First-principles data

Crystal; Space group; System; Functional; Seebeck coefficient at room temperature and an electron concentration of 10²⁰ cm⁻³ with a scattering rate proportional to the density of states [uV/K]; S (p = 10²⁰ cm⁻³, T = 300 K, τ⁻¹ ∝ DOS) [uV/K]
NiHf2S4; Cm, #8; -; Boltzmann transport with scattering in proportion to the density of states (r²SCAN's bands fitted to HSE06's, with spin-orbit coupling); -162; 65
AgCdAuGeTe4; I-4; temperature: 300, bands: hse06, doping: 20; Boltzmann transport with scattering in proportion to the density of states (r²SCAN's bands fitted to HSE06's, with spin-orbit coupling); 5; 38